Computed values

[rSCAN] K2Ga2GeO6 [C2/m], at 9 GPa: calculated direct band gap = 4.740 eV
[HSE12s] TlNO3 [No. 160]: calculated direct band gap = 5.342 eV
[PBEsol] Nb3Co [No. 223]: νH = 0.312, polycrystalline longitudinal sound velocity = 6.064 km/s, transverse acoustic velocity vT in polycrystalline form = 3.169 km/s, Debye temperature from elastic wave velocities = 420.8 K
[r2SCAN-L] MoAg2Cu [No. 139]: density of states N(E) averaged over approximately EF ± 0.2 eV = 1.135 states/eV per atom, mean magnitude of the group velocity on the Fermi surface = 2.118 10⁵ m/s
[HSE06+D3(BJ)] 1T-HfS2 [No. 164]: calculated direct band gap = 2.646 eV
[rev-vdW-DF2] ordered Sn0.25Si0.25Ge0.5 [No. 160], +1.5% biaxial strain in the (0001) plane: density of states N(E) averaged over approximately EF ± 0.2 eV = 0.066 states/eV per atom, E(ε) − E(0) = 4.506 meV atom⁻¹, direction-averaged in-plane stress σip (positive for tension) = 1.850 GPa
[PBEsol] Ti3MoCo2 [Fmm2]: B0 = 187 GPa
[PBEsol] ordered Sn0.75Ge0.25Se2 [No. 5] (remark: doubtful): ε(0) = 13.7